Cu(100) (clean surface), reaction Hf(NMe2)4 → C8H23HfN4* + H* (by C-H scission; Hf(NMe2)4 = tetrakis(dimethylamido)hafnium) at a full inhibitor layer of butanethiol (bound by BuSH → C4H9S* + ½ H2; 5.9 per nm²), less one molecule per cell,, 1.01 nm² cell by r2SCAN+rVV10 (remark: the reference layer relaxed to a lower form) → q$_{Bader}$ of the reacting Cu atom at the transition state 0.19 e, q$_{Bader}$ of the reacting C atom at the transition state 0.49 e, q$_{Bader}$ of the reacting H atom at the transition state -0.31 e
W(110) (clean surface), reaction WF6 → WF5* + F* at a full inhibitor layer of butanethiol (bound by BuSH → C4H9S* + ½ H2; 6.1 per nm²), less one molecule per cell,, 1.48 nm² cell by r2SCAN+rVV10 (remark: the inhibitors move aside, over an unknown barrier; the reference layer relaxed to a lower form) → q$_{Bader}$ of the reacting F atom at the transition state -0.75 e
hydroxylated monoclinic ZrO$_{2}$($\bar{1}$11) with 4.5 bridging OH nm⁻², reaction [C4H9S]* + MoO2Cl2 → Cl* + [C4H9S]MoO2Cl* at a full inhibitor layer of butanethiol (bound by BuSH + OH* → C4H9S* + H2O; 3.0 per nm²), 1.33 nm² cell by ωB97M-V//r2SCAN+rVV10 (remark: not checked against measurements; in the adsorbed product the ligand only bridges to the surface) → reaction energy to the adsorbed products, relative to the separated reactants -2.34 eV
bare amorphous HfO$_{2}$ surface, reaction Ru(tmm)(CO)3 → Ru(tmm)(CO)2* + CO (Ru(tmm)(CO)3 = tricarbonyl(trimethylenemethane)ruthenium) at a full inhibitor layer of aniline (bound by aniline → C6H6N* + H*; 1.7 per nm²), less one molecule per cell,, 1.19 nm² cell by r2SCAN+rVV10 (remark: one patch of a glass that a learned potential made; the reference layer relaxed to a lower form) → reacting Ru-O distance at the transition state 2.99 Å, reacting Ru-C distance at the transition state 2.95 Å
amorphous Ta$_{2}$O$_{5}$ surface with an OH density of 4.7 nm⁻², reaction [C4H10O3P]* + Ru(tmm)(CO)3 → [C4H10O3P]Ru(tmm)(CO)2* + CO (Ru(tmm)(CO)3 = tricarbonyl(trimethylenemethane)ruthenium) at a full inhibitor layer of butylphosphonic acid (bound by BuPO3H2 + OH* → PC4H10O3* + H2O; 4.7 per nm²), 1.27 nm² cell, gas at 10 Pa by transition-state theory on optB88-vdW//r2SCAN+rVV10 (remark: not checked against measurements; a higher saddle may lie on the way; from a constrained structure, not a true saddle; one patch of a glass that a learned potential made; the slab has a lower form; with estimated vibrations) → E$_{a}$(from adsorbed state, 250 °C) in the Arrhenius rate law 2.73 eV, log k (base 10, k in s⁻¹) for the surface reaction from the adsorbed state at 250 °C -13.5, common logarithm of the rate coefficient for the reverse process (per second) at 250 °C 10.4, log10 of the reaction probability at 250 °C -25.3
amorphous SiO2 with 4.1 OH per nm², reaction O-H* + Cu(dmap)2 → O-Cu(dmap)* + Hdmap (Cu(dmap)2 = bis(1-dimethylamino-2-propoxo)copper) at a full inhibitor layer of (dimethylamino)trimethylsilane (bound by SiMe3(NMe2) + H* → SiC3H9* + C2H7N; 2.8 per nm²), 1.45 nm² cell by rev-vdW-DF2//r2SCAN+rVV10 (remark: not checked against measurements; crowded by its periodic images; one patch of a glass that a learned potential made; the slab has a lower form) → surface reaction barrier starting from the adsorbed state 1.96 eV
clean (100)-oriented TiN surface, inhibitor layer of p-toluidine (bound by toluidine → C7H8N* + ½ H2), 1.78 nm² cell by optB88-vdW//r2SCAN+rVV10 (remark: r2SCAN+rVV10 missed its lab check on layers' densities and losses) → reaction energy per newly adsorbed molecule as the surface density rises from 0 to 0.6 molecules/nm² -1.31 eV
Cu$_{2}$O(100) with 5.6 bridging OH per nm² (a model of copper's native oxide), carrying the product of O-H* + MoOCl$_{4}$ → O-MoOCl$_{3}$* + HCl, reaction MoOCl3* + H2 → MoHCl3(OH)*, 1.43 nm² cell by r2SCAN+rVV10 (remark: the precursor's own reaction is doubtful) → interatomic distance across the newly formed H–O bond in the relaxed product 0.97 Å, interatomic distance across the newly formed Mo–H bond in the relaxed product 1.67 Å
Ru(0001) (clean surface), reaction [C8H17O3P]H* + RuO4 → [C8H17O3P]ORuO2(OH)* at a full inhibitor layer of octylphosphonic acid (bound by OctPO3H2 → PC8H18O3* + ½ H2; 5.7 per nm²), 1.57 nm² cell by optB88-vdW//r2SCAN+rVV10 (remark: not checked against measurements) → transition-state level, with the zero of energy at the separated reactants 0.47 eV, surface reaction barrier starting from the adsorbed state 1.43 eV, reaction energy to the adsorbed products, relative to the separated reactants -1.22 eV
Cl-terminated Si(100)-(2×1), one Cl per surface dimer atom, reaction Ru(tmm)(CO)3 → Ru(tmm)(CO)2* + CO (Ru(tmm)(CO)3 = tricarbonyl(trimethylenemethane)ruthenium), 1.18 nm² cell, gas at 10 Pa by transition-state theory on rev-vdW-DF2//r2SCAN+rVV10 (remark: not checked against measurements) → Arrhenius desorption energy E$_{des}$ of the gaseous product, T = 250 °C 0.05 eV, 250 °C desorption rate constant of the gaseous product, as log10(k/s⁻¹) 12.9
H-terminated Ge(100)-(2×1), one H per surface dimer atom, reaction Ge-H* + HfCl4 → Ge-HfCl3* + HCl, 1.28 nm² cell, gas at 10 Pa by transition-state theory on rev-vdW-DF2//r2SCAN+rVV10 (remark: this method missed its lab check on sticking probabilities; with estimated vibrations) → log k (base 10, k in s⁻¹) for the surface reaction from the adsorbed state at 250 °C -0.1
disordered RuO$_{2}$ layer on Ru(0001), with 3.8 OH per nm² (a model of ruthenium's native oxide), reaction [C5H5N]* + Ru(tmm)(CO)3 → [C5H5N]Ru(tmm)(CO)2* + CO (Ru(tmm)(CO)3 = tricarbonyl(trimethylenemethane)ruthenium) at a full inhibitor layer of pyridine (bound by pyridine → pyridine*; 1.9 per nm²), less one molecule per cell,, 1.57 nm² cell by rev-vdW-DF2//r2SCAN+rVV10 (remark: not checked against measurements; a product has no bond to the surface, and might desorb; its electronic state is in doubt; one patch of a glass that a learned potential made; other bonds change too) → reaction energy to the adsorbed products, relative to the separated reactants 0.36 eV, ΔE, separated reactants → separated products 1.33 eV
clean (110)-oriented NiAl surface, MoCl5 adsorbed on a full inhibitor layer of butanethiol (bound by BuSH → C4H9S* + ½ H2; 6.5 per nm²), 0.92 nm² cell by r2SCAN+rVV10 (remark: the adsorbed precursor is ionized, so this holds only at about one per cell) → smallest separation between an Mo atom of the molecule and an H atom of an inhibitor 2.85 Å, sum of the Bader net atomic charges over the adsorbed molecule -0.50 e
OH/H-terminated Si$_{0.5}$Ge$_{0.5}$(100) (Si-OH and Ge-H on every dimer, alternating from side to side along the row), reaction Ge-H* + Ru(tmm)(CO)3 → Ge-Ru(CO)3(tmm·H)* (Ru(tmm)(CO)3 = tricarbonyl(trimethylenemethane)ruthenium) at a full inhibitor layer of (dimethylamino)trimethylsilane (bound by SiMe3(NMe2) + H* → SiC3H9* + C2H7N; 3.3 per nm²), less one molecule per cell,, 1.22 nm² cell by optB88-vdW//r2SCAN+rVV10 (remark: not checked against measurements; one random arrangement of the alloy) → reaction energy to the adsorbed products, relative to the separated reactants 0.68 eV
a-Si$_{3}$N$_{4}$ with 4.3 NH$_{2}$/nm² and 4.3 NH/nm², reaction N-H* + HfCp(NMe2)3 → N-Hf(NMe2)3* + CpH (HfCp(NMe2)3 = (cyclopentadienyl)tris(dimethylamido)hafnium), 1.16 nm² cell by optB88-vdW//r2SCAN+rVV10 (remark: r2SCAN+rVV10 missed its lab check on barriers; a lower, reacted state exists; crowded by its periodic images; its edge-sharing tetrahedra may be unusually reactive; one patch of a glass that a learned potential made; the slab has a lower form) → surface reaction barrier starting from the adsorbed state 1.25 eV
bare C54-phase TiSi$_{2}$(001), reaction C5H7O2* + H2O → Hacac + OH* at a full inhibitor layer of acetylacetone (enol) (bound by Hacac → C5H7O2* + H*; 2.6 per nm²), 1.57 nm² cell by RPBE//r2SCAN+rVV10 (remark: r2SCAN+rVV10 missed its lab check on layers' densities and losses; the slab has a lower form) → transition-state level, with the zero of energy at the separated reactants 0.28 eV, ΔE, separated reactants → separated products 0.34 eV